r2SCAN+rVV10 run on NaPbBiO3 [P21/m] finished: mean atomic volume = 17.0 Å^3/atom
DFT (r2SCAN) run on orthorhombic IrSn6Y2 [Cmmm, orthorhombic] finished: mean atomic volume = 24.9 Å^3/atom
DFT (r2SCAN) run on orthorhombic AgSnSr [Pnma, orthorhombic] finished: mean atomic volume = 27.2 Å^3/atom
DFT (r2SCAN) run on monoclinic GdO8RbS2 [P2/c, monoclinic] finished: mean atomic volume = 14.8 Å^3/atom
DFT (r2SCAN) run on Ti2RhPd2 [Cmcm] finished: mean atomic volume = 15.1 Å^3/atom
DFT (r2SCAN) run on Sc4CSe2 [Cmmm] finished: mean atomic volume = 20.7 Å^3/atom
DFT (r2SCAN) run on cubic CuNiScZn [F-43m, cubic] finished: mean atomic volume = 13.9 Å^3/atom
r2SCAN+rVV10 run on monoclinic CuSe2Te [Cm, monoclinic] finished: mean atomic volume = 23.9 Å^3/atom